compound & symmetry & case & method & remark & result \\
\hline
TeSO4 & Cc & neutral Li interstitial, 24-atom cell & HSE06 hybrid DFT & doubtful: the result may have an error that comes from the set-up or the analysis & largest spin moment on one atom 0.230 μB \\
La$_{4}$PdRh$_{3}$ & #8 & - & r2SCAN meta-GGA & - & density of states within about 0.4 eV of the Fermi level 0.459 states/eV per atom; shear modulus (Hill average) 18.68 GPa; Young's modulus (Hill average) 51.92 GPa; energy of mixing from LaRh and LaPd in the Cmcm structure -16.25 meV/atom; Poisson's ratio (Hill average) 0.390; longitudinal speed of sound in a polycrystal 3.514 km/s \\
ordered Mg$_{0.8}$Zn$_{0.2}$In & #2 & neutral vacant In site (Vac$_{In}$) (next to 4 In, 7 Mg and 1 Zn), periodic cell with 30 atoms & DFT (PBEsol) & - & density of states within about 0.4 eV of the Fermi level 0.397 states/eV per atom \\
VNiSi & #62 & (010) face, 5.3 Å thin film & BEEF-vdW & doubtful & work function 4.79 eV \\